First-principles data

When hexagonal ordered Li3As0.5P0.5 [P-6m2, #187] is calculated with PBEsol, the mean atomic volume is 15.0 Å^3/atom.